Calculated properties

[r2SCAN and r2SCAN+rVV10] MgCdSeS in No. 156: optical dielectric constant = 4.79, vibrational part of the static dielectric constant = 2.88, refractive index n = 2.19, optical anisotropy Δn = 0.024, sub-bandgap reflectance = 0.139, electronic polarizability αe = 13.6 Å³ per formula unit
[DFT-HSE06] C4H7CuNO5 in No. 14: optical dielectric constant = 2.55, refractive index n = 1.60, optical anisotropy Δn = 0.052, sub-bandgap reflectance = 0.053, electronic polarizability αe = 13.2 Å³ per formula unit
[DFT-r2SCAN] Mg2SnSiP4 in No. 82: optical dielectric constant = 7.97, vibrational part of the static dielectric constant = 2.53, refractive index n = 2.82, optical anisotropy Δn = 0.089, sub-bandgap reflectance = 0.227, electronic polarizability αe = 30.6 Å³ per formula unit
[r2SCAN+rVV10 and PBEsol+U] MnGa2Te3S in P1: optical dielectric constant = 8.89, vibrational part of the static dielectric constant = 2.75, refractive index n = 2.98, optical anisotropy Δn = 0.181, sub-bandgap reflectance = 0.248, electronic polarizability αe = 34.7 Å³ per formula unit